First-principles data

Formula & System & Functional & Remark & Result \\
\hline
thermal ALD of Ru on Ru(0001) from alternating pulses of ruthenocene (RuCp2) and HCOOH & doses: 10 Pa for 2 s then 100 Pa for 10 s, with 5 s purges & a mean-field microkinetic model on r2SCAN+rVV10//rev-vdW-DF2 (worse than guessing on published processes) & this model missed its lab check; the model has no sink for the precursor's carbon, so any that stays limits growth; self-limited growth, with solid C favoured & net Ru growth per cycle (400 °C) 0.86 atoms/nm² \\
thermal ALD of RuSi on Ru/Si-terminated CsCl-type RuSi(110) from Ru(EtCp)2, then SiH2I2 & doses: 10 Pa for 2 s then 100 Pa for 10 s, with 5 s purges & a mean-field microkinetic model on optB88-vdW//rev-vdW-DF2 (worse than guessing on published processes) & this model missed its lab check; growth from the precursor alone may be false; the model has no sink for the precursor's carbon, so any that stays limits growth; some by-products' volatility is assumed; no growth of RuSi, with solid SiC favoured; that may be false, as this functional puts deposition too far uphill & net Ru growth per cycle (100 °C) 0.00 atoms/nm²; net Si growth per cycle (100 °C) 0.00 atoms/nm²; net Ru growth per cycle (200 °C) 0.00 atoms/nm²; net Si growth per cycle (200 °C) 0.00 atoms/nm² \\